Simulation summary

α-cristobalite SiO₂(101) surface with a single-silanol density of 4.9 nm⁻², reaction O-Ni(C5H5)* + N2H4 → O-Ni(NHNH2)* + CpH (co-reactant's ligand exchange; following O-H* + NiCp2 → O-Ni(C5H5)* + CpH; the grafted Ni is bonded to one O of the surface), surface supercell of 1.63 nm² / transition-state theory on RPBE//r²SCAN+rVV10 (remark: r2SCAN+rVV10 missed its lab check on barriers) / log10 of the rate constant in s⁻¹ from the adsorbed state at 400 °C: 0.4